Computed values

At the OFR2 level, a neutral ruthenium antisite on the chromium site in tetragonal CrN2Nb2Ru (P4mm) (periodic cell with 24 atoms) shows a density of states within about 0.4 eV of the Fermi level of 0.686 states/eV per atom.
At the DFT-r2SCAN level, Cd substituting for Co in Ta2Co (I4/mcm) (1 in 8) shows a lattice constant a of 6.174 Å, a lattice constant c of 4.966 Å, a mean distance from the doped site to its 10 nearest neighbours of 2.710 Å and a change in volume per atom of 3.121 %.